Computed values

ωB97M-V/SMD//B3LYP-D4 gives the third transition state in the aqueous cleavage of the Mo-O bond of MoO2(OH)-OMoO2OH (a cluster model of MoO3) by two HF (3 further explicit waters, etchant at 1 mol/L, its parts already together, a path on which the metal first binds the new group; at this point: Mo-O breaks) a charge of the central Mo in Knizia's intrinsic atomic orbital scheme of 2.00 e and an intrinsic atomic orbital (IAO) charge of the departing oxygen of -0.61 e.